Computed values

| formula | space group | case | functional | remark | result | observed |
|---|---|---|---|---|---|---|
| HfZrCN | P3m1, #156 | neutral C vacancy defect (site 2 of 3), pure-element reservoirs, 36-atom supercell | r²SCAN+SOC | doubtful: it includes the strain energy of another functional's geometry | defect formation enthalpy ΔHf 2.14 eV | - |
| Hf2NbC3 | P-3m1 | (10-10) surface, 5.6 Å film | hybrid DFT (HSE06) | doubtful: the average over energy may be far from the value at the Fermi level itself, and can even change the other way | N(E) within ~0.2 eV of EF 0.239 states/eV per atom | - |
| Rh2In9 | P21/c, #14 | (001) face, film thickness 14.5 Å | hybrid DFT (HSE06) | - | N(E) within ~0.2 eV of EF 0.283 states/eV per atom | - |
| YCu4 | I4/mmm, #139 | (001) face, film thickness 6.7 Å | DFT (PBEsol) | - | work function φ 3.60 eV | - |
| Hf3Ge2 | P4/mbm, #127 | - | SevenNet-l3i5 (machine-learned potential) | - | E_f -0.70 eV/atom | - |
| In2MnZnF6 | Fm-3m | - | DFT (PBEsol) | - | largest local spin magnetic moment μ_spin 4.326 Bohr magnetons | - |
| Sn2S3 | P21/m, #11 | 2D sheet, 2-layer | hybrid DFT (HSE06) | - | IP 5.96 eV | Sn2S3 (Pnma): ionisation energy = 4.66 eV (single crystal, 300 K, XPS) |
| Hf3Au2CuAl3 | P-62m, #189 | (10-10) face, film thickness 17.5 Å | DFT (r2SCAN) | - | N(E) within ~0.2 eV of EF 0.474 states/eV per atom | - |
| TaWMo6 | P4/mmm, #123 | neutral Mo vacancy defect (site 1 of 3), supercell size: 32 atoms | r²SCAN-L | - | N(E) within ~0.4 eV of EF 0.621 states/eV per atom | - |
| Pt2Pd5Al | Pbam, #55 | neutral Pt vacancy defect, pure-element reservoirs, 32-atom supercell | rVV10 | doubtful: it includes the strain energy of another functional's geometry | defect formation enthalpy ΔHf 0.87 eV | - |
| Ba2CuO3 | Immm, #71 | Sn-for-Cu substitution, 1 in every 5 substituted | AM05 | doubtful: it includes the strain energy of another functional's geometry | ΔE_sub -0.10 eV | - |
| Sr3Au2Rh2Ge4 | C2/m, #12 | - | r²SCAN+SOC | - | N(E) within ~0.4 eV of EF 0.432 states/eV per atom | - |
| Na16Ba6N | Im-3m | neutral H interstitial, 46-atom cell, from the pure elements | PET-OMat-S (machine-learned potential) | - | defect formation enthalpy ΔHf -0.69 eV | - |
| MgHgI2 | P63/mmc, #194 | neutral Hg vacancy defect, supercell size: 32 atoms | hybrid DFT (HSE06) | - | average outward displacement of the defect's nearest neighbors 0.008 Å; maximum atomic displacement in the host lattice 0.294 Å | - |
| KMgAuSe2 | P2/c, #13 | - | RS-DDH | - | theoretical largest energy gap near the Fermi level 3.614 eV; theoretical occupied-unoccupied gap 3.614 eV | - |
| CuAsSe2 | Pna21 | (100) surface, 3.8 Å film | DFT (PBEsol) | - | EA 4.24 eV | - |